First-principles data

Compound  Space group  System  Functional  Remark  Result
surface reaction SiH3CH3(a) → CH3(a) + SiH3(a) on Si-terminated NiSi2(111) with Cl preadsorbed at 9.5 atoms nm⁻²  -  cell cross-section 1.15 nm^2  r²SCAN+rVV10//rev-vdW-DF2  not checked against measurements; the surface itself rearranges; the layer rearranges into a higher form than its reference, and a lower one may exist  reaction energy with each species adsorbed separately 1.15 eV
NbB2  P6/mmm  Al migration by the interstitial mechanism  HSE06 on r²SCAN geometries  not checked against measurements; a hybrid on so coarse a k-mesh is unreliable in a metal  migration barrier within the (001) plane 3.46 eV
the transition state in the aqueous cleavage of the Hf-O bond of Hf(OH)3-OHf(OH)3 (a cluster model of HfO2) by water  -  no further explicit waters, etchant at 1 mol/L, hydrolysis; at this point: Hf-O breaks  ωB97M-V/SMD//B3LYP-D4  -  Wiberg bond order between the central Hf and the leaving O 0.05; IAO charge on the central Hf atom 1.84 e; IAO-derived partial atomic charge on the O being displaced -0.84 e
alpha-quartz SiO2  P3221  Ge on Si's site next to Hf on Si's site, charge -1, spin 1/2, about C1 symmetry, nucleus: Ge with 4 O at 1.79 to 1.96 Å, part of the defect and with the most spin  DD-PBE0 on HSE06 geometries  a lower, rearranged state exists; the isotropic part lacks core polarization  a_iso(⁷³Ge) -808 MHz; ⁷³Ge anisotropic hf coupling A_aniso (A∥ = A_iso + 2A_aniso) -18.1 MHz
gas-phase dissociation V(OH)(OEt)3⁻ → V(OEt)3 + OH⁻  -  -  ωB97M-V//ωB97X-D3(BJ)  not checked against measurements  energy of dissociation at 0 K 3.66 eV
bare W(110)  -  reaction NMe2* + H* → HNMe2 (ligand's removal by adsorbed hydrogen; following HNMe2 → NMe2* + H*), 1.13 nm² cell  rev-vdW-DF2//r²SCAN+rVV10  not checked against measurements; its electronic state is in doubt  backward barrier from the adsorbed products 0.81 eV
monoclinic zirconium dioxide  -  C_O defect, 3-fold Zr-coordinated O site, mean distance 2.09 Å, total magnetic moment 1 μB for q = +3 and 2 μB for q = +2  DD-r²SCAN  it has rearranged away from the named sites; one charge is never the lowest (negative U); the spin is unsure  (2+/3+) thermodynamic transition level above the valence band edge 3.32 eV; (2+/3+) thermodynamic transition level below the conduction band edge 2.69 eV
Cl-passivated 2×1 Ge(100) surface with each dimer atom capped by a single Cl  -  one impact of a neutral 25 eV Ar atom, along the surface normal, aimed 0.1 Å off the outermost atom (Cl), line of flight 0.10 Å from Cl located 2.0 Å above the top and 0.69 Å from Ge at the top, substrate at 0 K  r²SCAN+rVV10 on r²SCAN geometries  not checked against measurements; not converged with the k-mesh; one trajectory, not a mean  energy of the relaxed post-impact slab and all outgoing species at rest, relative to the initial slab plus the isolated projectile 3.95 eV
amorphous Al2O3 surface at a coverage of 7.2 F atoms per nm²  -  I atom (bonded to Si, and to Al of the surface) of intact adsorbed SiH2I2, surface concentration Γ = 0.90 nm⁻²  PBEsol ΔSCF on r²SCAN+rVV10 geometries  not checked against measurements; one small patch, and a learned potential made the glass; the surface is metastable, as it has a lower form  EB(I 3d5/2) − EB(I 3d5/2, I bonded to Si in SiH2I2 gas) 0.41 eV
the gas-phase ligand exchange YCl3 + SiH2I2 → YCl2I + SiH2ClI  -  -  PW6B95-D3(BJ)//ωB97X-D3(BJ)  not checked against measurements  activation enthalpy ΔH‡ at 298 K for the singlet pathway from isolated reactants 1.2 kJ/mol
amorphous indium gallium zinc oxide with an atomic ratio of In:Ga:Zn = 5:1:6  -  O atom (bonded to 1 In and 2 Ga; 3.23 Å from the defect) at an O vacancy (charge 0; the missing O was bonded to 2 In and 2 Zn; nearest metals In at 1.8 Å, In at 1.9 Å, Zn at 2.0 Å, Zn at 2.6 Å and Ga at 3.7 Å)  DFT (r2SCAN)  not checked against measurements; a learned potential made the glass; with the core hole its sign may differ  O 1s XPS binding energy shift (initial-state approximation) referenced to the mean of all O sites in the defect-free film 0.83 eV; initial-state contribution to the O 1s binding energy shift, referenced to the same atom with no defect present -0.05 eV
interstitial C near the interface of nitrided SiO2 on 4H-SiC(11-20)  -  0.9 Å into the 4H-SiC from interface 2, bonded to 1 C + 2 Si at charge +2, bonded to 4 Si at charge -2  HISS  one site in one model; a metastable level in HSE06; the defect moves or rebonds away from this site; not converged with the cell's size; the same calculation in HSE06 missed its lab check  (0/-1) charge transition level above the VBM of 4H-SiC 2.91 eV; (-1/-2) charge transition level above the VBM of 4H-SiC 2.39 eV
elementary step H2* → 2H* on Ir(111) with a N precoverage of 5.8 × 10¹⁴ atoms/cm²  -  cell cross-section 1.03 nm^2  r²SCAN+rVV10//rev-vdW-DF2  not checked against measurements; a stray imaginary mode, so a lower structure may lie near  reaction energy with each species adsorbed separately -1.08 eV
borosilicate glass with four B to 15 Si (modelled as Si30B8O72)  -  reaction B-O + H2 → B-H + H-O of one molecule with one B-O bond, at one 1.36 Å bond picked as typical, with the attacked B bonded to 3 O, and the leaving O to 1 B and 1 Si at an angle of 149° to the bond  PBE0-D3(BJ) on r²SCAN+rVV10 geometries  barely checked against measurements; the glass is a bond-switching model; probably about 0.2 eV too low, to judge by coupled cluster on molecules  transition-state energy relative to the gas-phase molecule and pristine glass 2.00 eV; barrier height from the molecule's lowest-energy configuration adjacent to the bond 2.11 eV
dissociation of adsorbed CF3CHO into adsorbed CF3CO and H on Rh(100)  -  -  harmonic transition-state theory on r²SCAN+rVV10//rev-vdW-DF2  the same calculation in rev-vdW-DF2 missed its lab check on barriers  log10 of the rate constant of the forward reaction in s⁻¹ at 200 °C 13.0; log10 of the rate constant of the forward reaction in s⁻¹ at 300 °C 13.0; log10 of the rate constant of the forward reaction in s⁻¹ at 400 °C 13.1; log10 of the backward rate constant in site⁻¹ s⁻¹ at 300 °C and unit coverages 5.6; log10 of the reactive uptake coefficient per gas-surface collision at T = 300 °C 0.0
monoclinic HfO2  P21/c  Sn on Hf's site next to Ti on Hf's site, charge +1, spin 1/2, about C1 symmetry, nucleus: O with 3 Hf at 2.15 to 2.24 Å and 1 Ti at 2.24 Å, 2.83 Å from the atom with the most spin  DD-PBE0 on HSE06 geometries  -  ¹⁷O A_iso -3.90 MHz; ¹⁷O dipolar hyperfine coupling T (A∥ = a_iso + 2T) -3.64 MHz; ¹⁷O quadrupole coupling constant -1.67 MHz; Voronoi atomic spin population ρ 0.019 electrons
gaseous CClBr  -  name: bromochloromethylene  binary-encounter-Bethe (BEB) theory on G0W0 levels//ωB97X-D3(BJ)  not checked against measurements  total cross section for ionization by electron impact at 70 eV 9.42 Å²; total cross section for ionization by electron impact at 100 eV 8.96 Å²; total cross section for ionization by electron impact at 200 eV 6.85 Å²; total cross section for ionization by electron impact at 500 eV 3.90 Å²; total cross section for ionization by electron impact at 1000 eV 2.33 Å²
a free-standing (001) film of 6 cation layers cut from polar orthorhombic (Pca21) ZrO2  -  polar axis c, 1×2 cell, with 2 × (OH⁻ added on the positive face and H⁺ added on the negative face), doped with 2 Dy for Zr and 1 O vacancy per 53 Å² cell, dopants in the outermost cation layer at the polarization's positive face  r²SCAN on r²SCAN+rVV10 geometries  the same calculation in r2SCAN+rVV10 missed its lab check; includes a lasting rearrangement of the host; the doped film is only metastable with the dopants in the middle; includes a rearrangement of a face with the dopants in the middle  segregation energy of dysprosium relative to the middle of the film, negative if favourable -0.113 eV per Dy
amorphous In-Ga oxide (In:Ga = 1:5)  -  O atom (neighbours Ga at 1.80 Å (which has 4 O), Ga at 1.95 Å (5 O), Ga at 2.12 Å (4 O); 2.65 Å from the defect) at an O vacancy holding one H (charge 0; as H on metal; the missing O was bonded to 1 In and 2 Ga; nearest metals Ga at 1.8 Å, Ga at 2.2 Å, In at 2.2 Å, Ga at 2.9 Å and Ga at 3.3 Å)  HSE06 on r²SCAN geometries  a learned potential made the glass; it may ionize in a larger cell; this form is never the stable one in HSE06  spin-up minus spin-down s-electron count in the atomic PAW sphere 0.004 electrons; p component of the local spin magnetization in the PAW sphere 0.035 electrons
Al4Sb3As  P-43m  Re on Al's site, an ordered alloy  r²SCAN+rVV10  -  dNN(Re–As) at q = +2 2.45 Å; distance of the Re atom from the lattice site, charge +2 0.09 Å; dNN(Re–As) at q = 0 2.44 Å; distance of the Re atom from the lattice site, charge 0 0.05 Å; dNN(Re–As) at q = -1 2.45 Å; distance of the Re atom from the lattice site, charge -1 0.18 Å
monoclinic gallium(III) oxide  -  (V_O + Li_Ga) complex, CN(O site) = 3 Ga at 1.91 Å on average, CN(Ga site) = 6 O at 2.00 Å on average, total moment 1 μ_B in the -1 charge state and 0 μ_B in the -2 charge state, using the metastable structure of the -2 charge state  DD-r²SCAN  one charge is never the lowest (negative U)  (2−/−) thermodynamic transition level above the valence band edge 4.38 eV; (2−/−) thermodynamic transition level below the conduction band edge 1.16 eV
dissociation of adsorbed Si3H8 into adsorbed SiH3SiH2SiH2 and H on the Si-terminated C54-TiSi2(111) surface precovered with 4.4 CH3CH(CH3)O/nm²  -  cell cross-section 1.36 nm^2  harmonic transition-state theory on rev-vdW-DF2  this method missed its lab check on clean surfaces' barriers; the surface itself rearranges; the layer rearranges into a higher form than its reference, and a lower one may exist; the layer has a lower arrangement that the search missed; the saddle has no imaginary mode on a rigid slab; counts from the reactant's rearranged layer; the top may be too high, as its layer is in a higher form than the reactant's; the search may have missed a lower arrangement of the layer; the barrier may be too low, as DFT didn't follow the whole path  log10 of the backward rate constant in site⁻¹ s⁻¹ at 300 °C and unit coverages -2.7
MgO  Fm-3m  Ga on Mg's site next to interstitial H, charge +1, spin 1/2, about C4v symmetry, nucleus: O with 1 Ga at 1.85 Å and 5 Mg at 2.11 to 2.17 Å, 3.55 Å from the atom with the most spin  r²SCAN on HSE06 geometries  this charge is never the stable one; in a test radical the isotropic part was over 25% off the all-electron value  ¹⁷O A_iso -6.42 MHz; ¹⁷O dipolar hyperfine coupling T (A∥ = a_iso + 2T) -1.31 MHz
reaction MoHCp2* → MoH(Cp)* + (Cp)* on Si-terminated Mo5Si3(110)  -  -  RPBE//rev-vdW-DF2  the barrier may be far too high, as the path may not begin at the reactant's lowest pose  activation energy (Ea) relative to the adsorbed reactant state 0.55 eV
N vacancy plus H close to the interface between SiO2 and a polar face of GaN  -  3.9 Å from the SiO2/Ga-face GaN(0001) interface (interface 1), on the GaN side  DFT (r2SCAN)  one site in one model; shallow levels aren't counted; the passivant doesn't stay bonded at the defect  q(EF = E_VBM), GaN 2 e; most stable defect charge when the Fermi energy is at the bottom of the GaN conduction band 0.00 e
orthorhombic (Pca2_1) HfO2(111) ferroelectric capacitor with Ru(0001) electrodes at zero bias  -  6 cation planes thick, hcp Ru strained to fit the film, abrupt single-domain model, polarization counted from cubic fluorite, polarized from bottom to top, with one O vacancy just above cation plane 4 from the bottom (by its place in the cubic fluorite), on a site that is fourfold in the bulk, one per 45 Å², neutral cell  r²SCAN+rVV10  not checked against measurements  vacancy–O NN distance in the optimized structure 2.43 Å; vacancy–Hf NN distance in the optimized structure 2.11 Å
reaction Co(tmeda)Cl2(g) + 3 Al(CH3)3(g) → CoAl(s) + 2 AlCl(g) + 13/2 C2H4(g) + 2 HCN(g) + 15/2 H2(g)  -  tmeda: tetramethylethylenediamine  optB88-vdW//rev-vdW-DF2  this method missed its lab check, putting depositions too far uphill  electronic energy of reaction 10.13 eV; reaction free energy ΔG(T = 200 °C, pi = 1 bar for each gas) -0.20 eV; reaction free energy ΔG(T = 300 °C, pi = 1 bar for each gas) -1.97 eV; reaction free energy ΔG(T = 400 °C, pi = 1 bar for each gas) -3.75 eV
cubic CoSi2 (cobalt disilicide)  Fm-3m  vacancy-mediated Ga diffusion, substitutional on the Si site, paired with a Si vacancy, chemical potentials limited by the elemental phases or spontaneous vacancy formation, competing compounds neglected  RPBE on r²SCAN geometries  the same calculation in r2SCAN missed its lab check; a structure wasn't relaxed in its final electronic state; a saddle isn't fully relaxed; an upper bound; diffusion in real samples may be far faster  activation energy for diffusion including vacancy formation in the cobalt-rich limit 2.78 eV; activation energy for diffusion including vacancy formation in the silicon-rich limit 3.40 eV
Zn on Hf's site near the interface of amorphous HfO2 on amorphous InGa3Zn2O8  -  5.6 Å into the amorphous HfO2 from interface 2, at a site bonded to 7 O  hybrid DFT (HSE06)  one site in one model; a metastable level; includes a wider rearrangement of the stack; not converged with the cell's size; this method missed its lab check; includes rebonding  vertical trap level ET − EV(a-InGa3Zn2O8) for charge -1 → -2 2.75 eV; reorganisation energy released in charge state -2 after vertical charge transition from -1 1.62 eV; offset ΔQ of the potential energy minima in the configuration coordinate diagram, -1/-2 8.0 amu^½ Å
amorphous indium gallium zinc oxide with an atomic ratio of In:Ga:Zn = 1:1:2  -  O atom (bonded to 2 Ga and 1 Zn; 3.39 Å from the defect) at an O vacancy holding one H (charge +1; as H on metal; the missing O was bonded to 2 Ga and 1 Zn; nearest metals Ga at 1.8 Å, Zn at 2.2 Å, Ga at 2.9 Å, Zn at 3.1 Å and Zn at 3.2 Å)  DFT (r2SCAN)  such values missed their lab check; a learned potential made the glass; includes a lasting rearrangement of the glass  electric quadrupole coupling constant C_Q of the O-17 nucleus 4.80 MHz; quadrupole asymmetry parameter η 0.57
orthorhombic MoN (molybdenum mononitride)  Pnma  S at a vacancy trap on the Mo sublattice, 5 Mo and 4 N around the S atom, N of the host moved out of lattice position  PBEsol on rescaled r²SCAN geometries  not checked against measurements; the small cell strains the interstitial, raising its energy  Eb of interstitial S to the vacancy (no ZPE, Eb > 0 for attraction) 1.38 eV; trapping energy of interstitial sulfur at the vacancy (positive if trapping is favourable, including r2SCAN zero-point energy) 1.39 eV
As_2O≡Ga• centre near the interface of Al2O3 on cation-terminated In0.5Ga0.5As(001)  -  0.5 Å into the In0.5Ga0.5As from interface 1, the upper cation-terminated (001) face of In0.5Ga0.5As against Al2O3, total charge 0, reaction: Ga• + HF → Ga-F + H  hybrid DFT (HSE06)  one path at one site in one model; the released atom ends up bonded, not free; an end point may not be fully relaxed; the path dips below its start; the reactants have a lower arrangement; not checked against measurements  initial-state energy relative to the isolated neutral dangling bond and gas-phase HF -0.27 eV